crystal	system	functional	lowest Wiberg bond order from Ce to the ligand's carboxyl O	highest Wiberg bond order from Ce to the ligand's carboxyl O	lowest Wiberg bond order from Ce to water	highest Wiberg bond order from Ce to water
aqueous [Ce(C2HO4)(H2O)7]²⁺	capped square antiprismatic, doublet, ligand bound by 2 carboxyl O, protonated at carboxyl O; ligand, in any protonation state: oxalate	ωB97M-V/SMD//B3LYP-D4 with no outer waters	0.24	0.38	0.28	0.30
[Ce(C2O4)(H2O)6]²⁺ dissolved in water	square antiprismatic, singlet, ligand bound by 2 carboxyl O; ligand, in any protonation state: oxalate	ωB97M-V/SMD//B3LYP-D4 with no outer waters	0.77	0.78	0.40	0.43